Calculated properties

amorphous HfO2 with 6.7 OH per nm², reaction C3H9OSi* + H2 → C3H10OSi + H* at a full inhibitor layer of (dimethylamino)trimethylsilane (bound by SiMe3(NMe2) + H* → SiC3H9* + C2H7N; 2.5 per nm²), 1.19 nm² cell by HSE06-D3(BJ)//r²SCAN+rVV10 (remark: r2SCAN+rVV10 missed its lab check on layers' densities and losses; one patch of a glass that a learned potential made) → activation energy Ea referenced to the adsorbed state 1.67 eV, transition-state energy relative to the separated reactants 1.52 eV, ΔE_rxn (separated reactants → adsorbed products) 1.49 eV, reaction energy from the separated reactants to the separated products 1.98 eV, desorption energy E_des of the gas-phase product 0.49 eV
(101) face of α-cristobalite (SiO₂) bearing 4.9 NH₂ per square nanometre, reaction N-H* + SiH3(NiPr2) → N-SiH3* + HNiPr2 (first ligand exchange), 1.63 nm² supercell by HSE06-D3(BJ)//r²SCAN+rVV10 with a CCSD(T) cluster correction (remark: r2SCAN+rVV10 missed its lab check on barriers; the surface is metastable, as it has a lower form) → forward barrier from the adsorbed state 1.43 eV, transition-state energy relative to the separated reactants 0.74 eV, Ea,rev (from adsorbed products) 1.40 eV, effective activation barrier E_eff (maximum height of any state above any preceding state, desorption included) 1.43 eV
otherwise hydrogen-covered silicon (001)-(2×1) surface with SB steps in the rebonded configuration, reaction AsH2C(CH3)3(g) → AsHC(CH3)3* + H* (dissociative adsorption) at the two atoms of the upper terrace's last dimer (bare Si and bare Si), 4.73 nm² surface cell by rev-vdW-DF2//r²SCAN+rVV10 (remark: r2SCAN+rVV10 missed its lab check on barriers) → Ea (relative to the adsorbed state) 0.45 eV, transition-state energy relative to the separated reactants -0.62 eV, reverse barrier 1.77 eV
H-covered Si₀.₅Ge₀.₅(001) 2×1 surface, epitaxially strained by −2.0% to match Si, reaction H* + H* → H2(g) (recombinative desorption) at the two atoms of one dimer (Si-H and Si-H), 2.36 nm² surface cell by ωB97M-V//r²SCAN+rVV10 (remark: r2SCAN+rVV10 missed its lab check on barriers; one random arrangement of the alloy) → barrier height 2.93 eV, activation energy of the reverse reaction starting from the adsorbed products 0.68 eV
β-Si3N4(0001) with 6.0 NH2 and 6.0 NH per nm², reaction N-SiH3* + NH3 + NH3 → N-SiH2(NH2)* + H2 + NH3 (co-reactant's ligand exchange; following N-H* + SiH3(NiPr2) → N-SiH3* + HNiPr2; the grafted Si is bonded to one NH of the surface), 1.50 nm² cell by ωB97M-V//r²SCAN+rVV10 (remark: r2SCAN+rVV10 missed its lab check on barriers) → Ea (relative to the adsorbed state) 1.33 eV, transition-state energy relative to the separated reactants 0.66 eV, activation energy of the reverse reaction starting from the adsorbed products 1.55 eV
amorphous Al₂O₃ with 7.2 OH per 100 Å² of surface, reaction O-H* + APTES → O-Si(OEt)2(C3H8N)* + EtOH (APTES = (3-aminopropyl)triethoxysilane), 1.11 nm² supercell by rev-vdW-DF2//r²SCAN+rVV10 (remark: r2SCAN+rVV10 missed its lab check on barriers; crowded by its periodic images; one patch of a glass that a learned potential made; the slab has a lower form) → activation energy Ea referenced to the adsorbed state 1.23 eV, transition-state energy relative to the separated reactants -0.86 eV
bare Ir(111) facet, reaction Br* + H* → HBr (ligand's removal by adsorbed hydrogen; following HBr → Br* + H*), 1.02 nm² surface cell by rev-vdW-DF2//r²SCAN+rVV10 (remark: not checked against measurements) → barrier height 1.37 eV, activation energy of the reverse reaction starting from the adsorbed products 0.01 eV, ΔE‡_overall, largest rise from any state to a subsequent one, desorption step included 1.71 eV
Ru (0001), bare, reaction TaCl5 → TaCl4* + Cl*, 1.01 nm² supercell by r²SCAN+rVV10 (remark: this method missed its lab check on barriers) → activation energy Ea referenced to the adsorbed state 0.14 eV, transition-state energy relative to the separated reactants -3.95 eV
clean Si(001)-2x1 with its in-plane lattice constant changed by −3.0%, reaction C (adatom) + Si (top layer) → C (top layer) + Si (adatom) (an adatom's exchange into the top layer), 2.22 nm² surface cell by rev-vdW-DF2//r²SCAN+rVV10 (remark: not checked against measurements) → barrier height 0.99 eV, reverse barrier 1.55 eV
Cu (111), bare, reaction [C2H4S]H* + RuO4 → [C2H4S]ORuO2(OH)* at a full inhibitor layer of ethanethiol (bound by EtSH → C2H5S* + ½ H2; 6.1 per nm²), 1.48 nm² supercell by r²SCAN+rVV10 (remark: not checked against measurements; the adsorbed precursor is ionized, so this holds only at about one per cell) → activation energy Ea referenced to the adsorbed state 1.08 eV
AlN (112̄0) surface, otherwise clean, reaction H* + H* → H2(g) (recombinative desorption) at two bonded surface atoms (Al-H and N-H), 1.07 nm² surface cell by r²SCAN+rVV10 (remark: this method missed its lab check on barriers) → barrier height 1.50 eV, activation energy of the reverse reaction starting from the adsorbed products 0.84 eV
otherwise H-terminated Ge(110), reaction AsCl3(g) → AsCl2* + Cl* (dissociative adsorption) at two bonded surface atoms (bare Ge and bare Ge), 1.36 nm² surface cell by rev-vdW-DF2//r²SCAN+rVV10 (remark: r2SCAN+rVV10 missed its lab check on barriers) → Ea (relative to the adsorbed state) 0.05 eV, transition-state energy relative to the separated reactants -0.43 eV, reverse barrier 1.31 eV, Ea,overall (largest energy increase from any state to a later one) 0.05 eV